DFT results

We ran r2SCAN meta-GGA on Ac2NTeI (space group C2/m, monoclinic) and found that its average distance from Te to its 5 nearest neighbors is 3.374 angstrom.